Simulation summary

Calculations on an uncomplexed niobium point defect in HfO$_{2}$ with μ(O) at −4.3 eV relative to its reference with VASP (HSE06 single points, Freysoldt) yield a relaxation energy of the first electron of 0.803 eV, an optical depth of the first electron of 2.88 eV and a binding energy of 0.000 eV.